First-principles data

1. ordered Ge₀.₇₅Si₀.₂₅O₂ in C2, No. 5, +2% biaxial strain in the (001) plane, other dimensions held: HSE06@PBE computed smallest direct gap 5.737 eV